Simulation summary

## Ca2Au3InAl4 (P-4m2), Hg substituting for In, 1 in 4
DFT-PBEsol results
energy of substitution: -0.1 eV

## BaMg2Si2 (I4/mmm), K substituting for Ba, 1 in 5
OFR2 results
remark: doubtful: it includes the strain energy of another functional's geometry
energy of substitution: 1.3 eV

## Ti$_{3}$Pd$_{5}$ (P4/mmm, no. 123), $\mathrm{Y_{Pd}}$ (next to 5 Pd and 5 Ti), 1 in 20
SevenNet-0 (machine-learned potential) results
energy of substitution: 0.4 eV

## Ba2Cu2Cd2S5 (C2/m), Zn substituting for Cu, 1 in 6
optB88-vdW results
remark: doubtful: it includes the strain energy of another functional's geometry
energy of substitution: 0.3 eV

## Ti$_{2}$NbRuAl$_{4}$ (Pmmm, no. 47), $\mathrm{W_{Nb}}$, 1 in 4
DFT-HSE06 results
remark: doubtful: it includes the strain energy of another functional's geometry
energy of substitution: 0.9 eV

## trirutile-type MgBi$_{2}$O$_{6}$, $\mathrm{Nb_{Bi}}$, 1 in 8
DFT-PBEsol results
energy of substitution: -6.2 eV

## Sr$_{2}$MnCu$_{3}$As$_{4}$ (P$\bar{4}$m2, no. 115), $\mathrm{Sb_{As}}$ (site 2 of 3), 1 in 16
DFT-PBEsol results
remark: not the ground state
energy of substitution: 0.5 eV

## L12 TaRh$_{3}$, vanadium substituting for Ta, 1 in 8
PET-OMat-S (machine-learned potential) results
energy of substitution: 1.0 eV